Computed values

## Si (111) with a LuSi overlayer, with Ti segregated at the interface
r²SCAN results
specific interfacial energy: 0.58 J m⁻²

## α-Ga₂O₃ (0001) with a Bi overlayer
r²SCAN results
specific interfacial energy: 0.14 J m⁻²

## CdTe (001) with a C₄₉-TiSi₂ overlayer
r²SCAN results
specific interfacial energy: 0.65 J m⁻²

## 4H-SiC (000-1) with a WSi₂ overlayer
r²SCAN results
specific interfacial energy: 2.39 J m⁻²

## β-Ga₂O₃ (001) with a ScAg overlayer
r²SCAN results
specific interfacial energy: -3.77 J m⁻²

## β-Ga₂O₃ (010) with a TaIr overlayer
r²SCAN results
specific interfacial energy: 1.33 J m⁻²

## AgZn on 4H-SiC(0001)
r²SCAN results
specific interfacial energy: 1.74 J m⁻²

## TiSi on Ga2AsSb(110)
r²SCAN results
specific interfacial energy: 1.01 J m⁻²

## c-BN (110) with a Ba overlayer
r²SCAN results
specific interfacial energy: 2.52 J m⁻²

## BeAu on AlGaN2(000-1)
r²SCAN results
specific interfacial energy: -0.48 J m⁻²

## AlN (000-1) with a RhO₂ overlayer
r²SCAN results
specific interfacial energy: -5.10 J m⁻²

## H-terminated diamond (110) with a LaPd₅ overlayer
r²SCAN results
specific interfacial energy: 0.05 J m⁻²